According to r²SCAN, TlNbF6 in Fm-3m has a Nb–F nearest-neighbor distance of 1.91 Å and a Tl–F nearest-neighbor distance of 2.81 Å.
At the r²SCAN level, Ba3Au8Sn3 in C2/m shows an Au–Sn nearest-neighbor distance of 2.79 Å and a Ba–Au nearest-neighbor distance of 3.18 Å.
According to r²SCAN, SrIr3Si7 in R-3c has an Ir–Si nearest-neighbor distance of 2.44 Å and a Sr–Ir nearest-neighbor distance of 3.11 Å.
At the r²SCAN level, La2ZnTi2O8 in P-4m2 shows a Ti–O nearest-neighbor distance of 1.79 Å, a Zn–O nearest-neighbor distance of 2.02 Å and a La–O nearest-neighbor distance of 2.41 Å.
According to r²SCAN, NbNi6In in P4/mmm has a Nb–Ni nearest-neighbor distance of 2.54 Å, a Ni–Ni nearest-neighbor distance of 2.54 Å and a Ni–In nearest-neighbor distance of 2.59 Å.
According to r²SCAN, Cs3GeF7 in P4/mbm has a Ge–F nearest-neighbor distance of 1.80 Å and a Cs–F nearest-neighbor distance of 3.00 Å.
At the r2SCAN+rVV10 level, C5H5Br2N in Pca21 shows a H–N nearest-neighbor distance of 1.06 Å, a C–H nearest-neighbor distance of 1.08 Å, a C–N nearest-neighbor distance of 1.34 Å, a C–Br nearest-neighbor distance of 1.88 Å and a H–Br nearest-neighbor distance of 2.10 Å.
According to r²SCAN, BaIn2Ge2 in P-3m1 has an In–Ge nearest-neighbor distance of 2.75 Å and a Ba–Ge nearest-neighbor distance of 3.37 Å.